Calculated properties

NbRhPtPd in I-4m2 by r²SCAN+SOC => mean atomic volume 15.1 Å³/atom